Simulation summary

gas-phase EI fragmentation e⁻ + TiCl3{N(SiMe3)2} → TiCl3⁺ + •N(SiMe3)2 + 2 e⁻, hmds: bis(trimethylsilyl)amido by r2SCAN-D4//ωB97X-D3(BJ) (remark: not checked against measurements) → thermochemical onset at 0 K 12.45 eV
3C-SiC (space group F-43m) doped with 1.5×10²¹ cm⁻³ S occupying 3.12% of the C sites, neutral dopants in a periodic supercell, undoped r2SCAN lattice parameters, without SOC by LAK on r2SCAN geometries (remark: not checked against measurements) → free-electron density normalized to the dopant density (n/N_dop) 2
CH2CO* → CH2* + CO* over RhSi(011) in the MnP structure type (b < a < c), Si-terminated, carrying 15.2 Si/nm², slab area 1.58 × 10⁻¹⁴ cm² per cell by harmonic transition-state theory on rev-vdW-DF2 (remark: this method missed its lab check on clean surfaces' barriers) → base-10 logarithm of the forward reaction rate constant in s⁻¹ at 200 °C -5.6, base-10 logarithm of the forward reaction rate constant in s⁻¹ at 300 °C -2.3, base-10 logarithm of the forward reaction rate constant in s⁻¹ at 400 °C 0.1, log10 of the reaction probability per gas-surface collision at 300 °C -3.7
gaseous Sc(NH2)2, name: diamidoscandium by binary-encounter-Bethe (BEB) theory on G0W0 levels//ωB97X-D3(BJ) (remark: not checked against measurements) → electron-impact total ionization cross section (TICS) at 50 eV 10.5 Å², electron-impact total ionization cross section (TICS) at 70 eV 10.8 Å², electron-impact total ionization cross section (TICS) at 100 eV 10.4 Å², electron-impact total ionization cross section (TICS) at 200 eV 8.18 Å², electron-impact total ionization cross section (TICS) at 500 eV 4.79 Å², electron-impact total ionization cross section (TICS) at 1000 eV 2.90 Å²
gaseous pyrimidine by binary-encounter-Bethe (BEB) theory on G0W0 levels//ωB97X-D3(BJ) (remark: not checked against measurements) → electron-impact total ionization cross section (TICS) at 70 eV 12.3 Å², electron-impact total ionization cross section (TICS) at 100 eV 12.1 Å², electron-impact total ionization cross section (TICS) at 200 eV 9.77 Å², electron-impact total ionization cross section (TICS) at 500 eV 5.82 Å², electron-impact total ionization cross section (TICS) at 1000 eV 3.55 Å²
a-InZnO (In:Zn = 1:2), In atom (bonded to 5 O at 2.10 to 2.24 Å), pristine, quenched model 4 by LAK on r2SCAN geometries (remark: such values missed their lab check, which had only other elements; a learned potential made the glass) → QCC C_Q for In-115 -121 MHz
gas-phase ligand-exchange reaction BBr3 + BCl3 → BBr2Cl + BBrCl2 by PBE0-D3(BJ)//ωB97X-D3(BJ) (remark: not checked against measurements) → 298 K enthalpy of the transition structure for elementary step 1 of 2 on the singlet PES relative to infinitely separated reactants 50.5 kJ/mol
fluorinated (111)-oriented slab of bixbyite In2O3 with 3.4 × 10¹⁴ fluorine atoms per cm², ligand transfer F* + Zn(CH3)2 → CH3* + ZnF(CH3), which hands CH3 to a top In atom (originally bonded to 3 O and 3 F), periodic surface cell, 1.78 nm² in area by transition-state theory on RPBE//r2SCAN+rVV10 (remark: r2SCAN+rVV10 missed its lab check on barriers; a higher saddle may lie on the way; the barrier may be largely the molecule's release from another site) → log10(rate/s⁻¹) per free site, from the gas at 1 Torr and 150 °C -15.7, log10(rate/s⁻¹) per free site, from the gas at 1 Torr and 250 °C -12.5, log10(rate/s⁻¹) per free site, from the gas at 1 Torr and 350 °C -10.3
AlSb (F-43m) with Te on 6.25% of the Sb sites (1.1×10²¹ cm⁻³), periodic array of neutral dopants, at the undoped r2SCAN+rVV10 lattice, no spin-orbit coupling by r²SCAN (remark: not checked against measurements) → folding-corrected band slope dE/dk at the Fermi surface relative to the undoped band's 0.98, retained spectral weight (unfolded band, Fermi surface) 94 %, Te-projected weight of the band at E_F 5.8 %, projection of the pristine host band onto the atom the dopant replaces, at the Fermi surface 3.4 %
wurtzite AlN(0001) thin film sandwiched between CoAl(110) electrodes under short-circuit conditions, 8 cation planes thick, CsCl-type CoAl strained to fit the film, abrupt single-domain model, polarized from bottom to top, with one N vacancy in the outermost layer at the top interface, one per 42 Å², neutral cell, planes counted from the interface that the polarization points away from by r2SCAN+rVV10 (remark: not checked against measurements) → polar cation–anion off-centring along the film normal in cation layer 7 0.60 angstrom
hydrolysis of the Ge–O bond in the GeO2 cluster model Ge(OH)3-OGe(OH)3 by H2O in aqueous solution, associative route in pure H₂O, 6 explicit waters in addition to the reactants by PBE0-D3(BJ)/SMD//B3LYP-D4 (remark: this method missed its lab check) → Gibbs energy of activation at 25 °C taken as the largest increase from the reactants or any preceding minimum 39.8 kJ/mol, log10 of the per-bond transition state theory rate in s⁻¹ at 25 °C in pure H2O 5.8
gaseous As(SH)2, name: bis(sulfanyl)arsenic by G0W0@ωB97X-D3(BJ)//ωB97X-D3(BJ) (remark: not checked against measurements) → ionisation energy of occupied level 1, counted from the highest, degenerate levels grouped 7.7 eV, ionisation energy of occupied level 2, counted from the highest, degenerate levels grouped 9.7 eV, ionisation energy of occupied level 3, counted from the highest, degenerate levels grouped 10.1 eV, ionisation energy of occupied level 4, counted from the highest, degenerate levels grouped 10.4 eV, ionisation energy of occupied level 5, counted from the highest, degenerate levels grouped 10.7 eV, ionisation energy of occupied level 6, counted from the highest, degenerate levels grouped 10.8 eV
[Pb(C3H4N2)2(H2O)4]²⁺ in aqueous solution, distorted pentagonal pyramidal, singlet, ligand bound by 2 ring N, protonated at ring N ×2; ligand, in any protonation state: pyrazole by ωB97M-V/SMD//B3LYP-D4 with no outer waters → IAO charge on Pb 1.24 e, mean intrinsic atomic orbital charge per pyrazole ligand 0.19 e, average intrinsic atomic orbital (IAO) charge per coordinated water molecule 0.10 e, IAO charge on the most positive H 0.425 e
freestanding ZrO2 membrane with (101) faces and 6 cation layers, derived from the tetragonal P42/nmc polymorph, indexed on a 3.6 × 3.6 × 5.2 Å cell, clean surfaces, 1 Ce substituting for Zr per 45 Å² cell, dopants in the surface cation layer by PBEsol on r2SCAN+rVV10 geometries (remark: the same calculation in r2SCAN+rVV10 missed its lab check) → E_seg(Ce) vs. slab center, negative means segregation is favored -0.941 eV per Ce
amorphous indium gallium zinc oxide with an atomic ratio of In:Ga:Zn = 2:3:1, O atom (neighbours Ga at 1.82 Å (which has 4 O), Ga at 1.83 Å (3 O), In at 2.22 Å (6 O); 4.03 Å from the defect) at an O vacancy holding one H (charge 0; as H on metal; the missing O was bonded to 3 In; nearest metals In at 2.0 Å, In at 2.1 Å, Ga at 2.4 Å, In at 2.6 Å and Ga at 3.1 Å) by HSE06 on r2SCAN geometries (remark: a learned potential made the glass; it may ionize in a larger cell; this form is never the stable one in HSE06) → local s spin magnetization inside the PAW sphere 0.006 electrons, p contribution to the atom's net spin in its projector augmented-wave (PAW) sphere 0.060 electrons
4H-SiC, C_{i}-O_{i}, μ_tot(q = -1) = 1 μB, μ_tot(q = -2) = 0 μB by DD-r2SCAN (remark: such barriers missed their lab check, and real ones can be far lower) → classical thermal barrier for electron capture from the 1D configuration-coordinate model, starting charge state -1 0.10 eV, E_b (Marcus), electron capture, q = -1 0.05 eV, Marcus barrier for valence-band hole capture by the -2 charge state 2.01 eV